Calculated properties

Compound; Symmetry; Case; Functional; Remark; Result
monoclinic TiLi₄CO₆; C2; -2% biaxial strain in the (001) plane; r²SCAN; doubtful; hole effective mass (harmonic mean over directions) 2.247 m0
tetragonal NaK₂Cl₃; I4/mmm; -2% biaxial strain in the (001) plane; PBE; -; "hole effective mass (harmonic mean over directions) 1.827 m0; energy difference ΔE with respect to the unstrained lattice 4.805 meV per atom; average in-plane stress (tensile positive) -1.021 GPa"
TiGeSi2O8; Immm; -; PBEsol; -; hole effective mass (harmonic mean over directions) 1.481 m0
cubic hafnium(IV) oxide; -; -; r²SCAN; -; hole effective mass (harmonic mean over directions) 0.690 m0
trigonal CuAg₂Br₃; P-3m1; -; PBE+D3(BJ); doubtful; hole effective mass (harmonic mean over directions) 0.881 m0
orthorhombic ZnCa₃F₈; Cmmm; -; PBE; doubtful; hole effective mass (harmonic mean over directions) 5.140 m0
orthorhombic Ti₂ZrPb₃O₉; Pmm2; +1% biaxial strain in the (100) plane; PBEsol; doubtful; hole effective mass (harmonic mean over directions) 0.516 m0
karrooite (MgTi2O5); Cmcm; -; LDA+U; -; hole effective mass (harmonic mean over directions) 1.047 m0
monoclinic TaLaPb₂O₆; C2/m; -; PBE; -; hole effective mass (harmonic mean over directions) 0.901 m0
tetragonal MnNaAs; P4/nmm; +1.2% biaxial strain in the (110) plane; PBE; doubtful: the gap is so narrow that the bands may be inverted; hole effective mass (harmonic mean over directions) 0.368 m0
w-boron nitride; P6₃mc; -0.8% biaxial strain in the (11-20) plane; GFN1-xTB (tight binding); -; "hole effective mass (harmonic mean over directions) 0.982 m0; energy difference ΔE with respect to the unstrained lattice 2.436 meV per atom; average in-plane stress (tensile positive) -8.369 GPa"
monoclinic Cd₅PbS₂Se₄; Cm; +1.5% uniaxial strain along [010], other dimensions held; GLLB-SC; doubtful; hole effective mass (harmonic mean over directions) 1.089 m0
Sr6GaN5; P63/mcm; +2% biaxial strain in the (0001) plane; PBEsol; -; "hole effective mass (harmonic mean over directions) 2.270 m0; energy difference ΔE with respect to the unstrained lattice 7.725 meV per atom; average in-plane stress (tensile positive) 3.025 GPa"
GeSi3O8; P2/m; -2.4% uniaxial strain along [100]; PBE+D3(BJ); -; hole effective mass (harmonic mean over directions) 1.310 m0
orthorhombic Pb₂Cs₂Cl₃IBr₂; Pmm2; +2% biaxial strain in the (001) plane, other dimensions held; PBE; -; hole effective mass (harmonic mean over directions) 0.183 m0
Ga2B2N3As; Pmm2; at 2 GPa; rVV10; -; hole effective mass (harmonic mean over directions) 1.218 m0